DFT results

r2SCAN+U run on NpV2O6 (C2/m, No. 12) finished: mean atoms-in-molecules (AIM) basin volume for Np = 16.6 Å3, mean atoms-in-molecules (AIM) basin volume for V = 6.8 Å3, mean atoms-in-molecules (AIM) basin volume for O = 12.6 Å3